Computed values

- InGa3Al2N6 (#8), neutral Al vacancy defect (site 1 of 2), 36-site supercell, all Δμ = 0 relative to the elemental phases: MACE-MPA-0+D3(BJ) (machine-learned potential) E_f 8.19 eV
- GeSi13 (#8), neutral Ge-on-Si antisite defect (site 4 of 13), supercell of 42 atoms, under silicon-rich conditions: DFT (PBEsol) E_f 0.00 eV
- PbZrTe3 (#160), neutral Zr vacancy defect, 35-site supercell, all Δμ = 0 relative to the elemental phases: MACE-MPA-0 (machine-learned potential) (remark: doubtful: it includes the strain energy of another functional's geometry) E_f 3.35 eV
- fcc silver, neutral native Ag interstitial, 27-site supercell, all Δμ = 0 relative to the elemental phases: SCC-DFTB (tight binding) E_f 2.29 eV
- Li3AlGa2S3Se3 (#8), neutral native Al interstitial, 36-site supercell, all Δμ = 0 relative to the elemental phases: PET-OMat-S+D3(BJ) (machine-learned potential) E_f 0.78 eV
- LaYAl2O6 (#155), neutral O vacancy defect (5-fold site), 40-site supercell, all Δμ = 0 relative to the elemental phases: DFT (PBE) E_f 6.25 eV
- LiIn (#221), neutral N at an interstitial site, supercell of 32 atoms, under lithium-rich conditions: DFT (PBEsol) E_f 0.82 eV
- Ba5Si3 (#130), neutral N at an interstitial site, supercell of 32 atoms, under silicon-rich conditions: DFT (PBE) (remark: doubtful: it includes the strain energy of another functional's geometry) E_f -1.29 eV
- Hf2ZrTiO8 (#121), neutral Hf vacancy defect, 24-site supercell, all Δμ = 0 relative to the elemental phases: DFT (PBE) (remark: doubtful) E_f 16.41 eV
- zinc-blende ZnS, neutral S vacancy defect, supercell of 32 atoms, under sulfur-rich conditions: DFT (PBE) (remark: doubtful: it includes the strain energy of another functional's geometry) E_f 3.17 eV
- BeMg2S2Se (#156), neutral Be vacancy defect, 24-site supercell, all Δμ = 0 relative to the elemental phases: revPBE (remark: doubtful: it includes the strain energy of another functional's geometry) E_f 3.73 eV
- NiFeSb (#160), neutral Fe vacancy defect, 24-site supercell, all Δμ = 0 relative to the elemental phases: BLYP (remark: doubtful: it includes the strain energy of another functional's geometry) E_f -0.61 eV
- ordered Mg0.25Zn0.75O (#25), neutral O vacancy defect (next to 1 Mg and 3 Zn), biaxially strained by -1% in the (001) plane, supercell of 32 atoms, pure-element chemical potentials: MACE-MPA-0+D3(BJ) (machine-learned potential) E_f 4.74 eV
- PdNi (#166), neutral Ni-on-Pd antisite defect, supercell of 32 atoms, under nickel-rich conditions: PET-OMat-S (machine-learned potential) E_f 0.13 eV
- ordered Mg0.6Zn0.4O (#166), neutral Zn-on-Mg antisite defect (site 1 of 2), 40-site supercell, all Δμ = 0 relative to the elemental phases: MACE-MPA-0 (machine-learned potential) E_f 2.80 eV
- PdNiP (P31m), neutral Ni-on-Pd antisite, 27-atom cell, from the pure elements: DFT (PBEsol) E_f 0.03 eV
- GaNbO4 (gallium niobate) (#26), neutral Ga vacancy defect, 24-site supercell, all Δμ = 0 relative to the elemental phases: DFT (PBEsol) E_f 5.54 eV
- L12 La3In (#221), neutral La vacancy defect, supercell of 32 atoms, under indium-rich conditions: DFT-LDA (remark: doubtful: it includes the strain energy of another functional's geometry) E_f 1.36 eV
- Na3BiSe4 (#217), neutral Bi vacancy defect, 32-site supercell, all Δμ = 0 relative to the elemental phases: rSCAN (remark: doubtful: it includes the strain energy of another functional's geometry) E_f 0.74 eV
- HgZn4Te5 (Cm), neutral Hg-on-Te antisite (site 1 of 5), 30-atom cell, from the pure elements: DFT (PBE) (remark: doubtful) E_f 2.66 eV
- Cd4ZnSe4Te (#8), neutral Se vacancy defect (site 4 of 4), 30-site supercell, all Δμ = 0 relative to the elemental phases: DFT-LDA (remark: doubtful: it includes the strain energy of another functional's geometry) E_f 3.36 eV
- MgSn2Br6 (#162), neutral Mg-on-Sn antisite defect, 27-site supercell, all Δμ = 0 relative to the elemental phases: PET-OMat-S (machine-learned potential) E_f -1.90 eV
- CdSn5O6 (Pmm2), neutral Sn vacancy (site 3 of 3), 24-atom cell, from the pure elements: DFT-LDA E_f 2.61 eV
- Ga4AlP4As (#8), neutral Ga vacancy defect (site 3 of 4), 30-site supercell, all Δμ = 0 relative to the elemental phases: r2SCAN meta-GGA E_f 4.93 eV
- cubic Laves phase HfZn2, neutral Hf vacancy defect, supercell of 24 atoms, under hafnium-rich conditions: PET-MAD-S 1.6 (machine-learned potential) E_f 2.09 eV
- BeO (beryllium oxide) (#136), neutral O vacancy defect, supercell of 32 atoms, under beryllium-rich conditions: revTPSS (remark: doubtful: it includes the strain energy of another functional's geometry) E_f 1.78 eV
- La3Si3Sb (#187), neutral Si-on-Sb antisite defect, 28-site supercell, all Δμ = 0 relative to the elemental phases: DFT (PBE) (remark: doubtful: it includes the strain energy of another functional's geometry) E_f -0.51 eV
- t-tellurium, neutral H at an interstitial site, 27-site supercell, all Δμ = 0 relative to the elemental phases: PBEsol+D3 (remark: doubtful: it includes the strain energy of another functional's geometry) E_f 0.68 eV
- GaAlPAs (Pmm2), neutral As-on-Al antisite (site 3 of 3), 24-atom cell, from the pure elements: DFT (PBEsol) E_f 2.48 eV
- InAlPSb (#160), neutral P vacancy defect, 28-site supercell, all Δμ = 0 relative to the elemental phases: DFT-LDA (remark: doubtful: it includes the strain energy of another functional's geometry) E_f 3.02 eV
- InGa2Sb3 (P3m1), neutral Ga-on-In antisite, 24-atom cell, from the pure elements: DFT (PBE) E_f -0.16 eV
- defect chalcopyrite zinc indium selenide, neutral native Se interstitial, 35-site supercell, all Δμ = 0 relative to the elemental phases: DFT (PBEsol) E_f 1.60 eV